Computed values

GaN, complex of an aluminum-on-gallium substitution and a lithium-on-gallium substitution, charge 0, spin 1, about C1 symmetry, nucleus: Li with 4 N at 1.92 to 2.32 Å, part of the defect, 2.27 Å from the atom with the most spin
functional: hybrid DFT (HSE06)
principal ⁷Li hyperfine value (smallest in size): -4.74 MHz
principal ⁷Li hyperfine value (middle in size): -5.67 MHz
principal ⁷Li hyperfine value (largest in size): -9.61 MHz

cubic diamond (C), substitutional lithium, charge 0, spin 3/2, about C3v symmetry, nucleus: Li with 4 C at 1.74 to 1.78 Å, part of the defect, 1.74 Å from the atom with the most spin
functional: hybrid DFT (HSE06)
principal ⁷Li hyperfine value (smallest in size): -3.48 MHz
principal ⁷Li hyperfine value (middle in size): -5.36 MHz
principal ⁷Li hyperfine value (largest in size): -5.36 MHz

low quartz (O2Si), complex of a nitrogen-on-oxygen substitution and a lithium interstitial, charge -1, spin 1/2, about C1 symmetry, nucleus: Li with 3 O at 1.85 to 2.10 Å, 1 N at 1.89 Å and 1 Si at 2.51 Å, part of the defect, 2.7 Å from the atom with the most spin
functional: hybrid DFT (HSE06)
remark: this charge is never the stable one
principal ⁷Li hyperfine value (smallest in size): 0.70 MHz
principal ⁷Li hyperfine value (middle in size): 1.23 MHz
principal ⁷Li hyperfine value (largest in size): 3.46 MHz

MgO, complex of a boron-on-magnesium substitution and a lithium-on-magnesium substitution, charge +1, spin 1/2, about Cs symmetry, nucleus: Li with 6 O at 1.99 to 2.26 Å and 1 B at 2.44 Å, part of the defect, 3.85 Å from the atom with the most spin
functional: hybrid DFT (HSE06)
remark: HSE06, which gave the structure, may spread the hole too far
principal ⁷Li hyperfine value (smallest in size): -0.54 MHz
principal ⁷Li hyperfine value (middle in size): -0.57 MHz
principal ⁷Li hyperfine value (largest in size): 0.79 MHz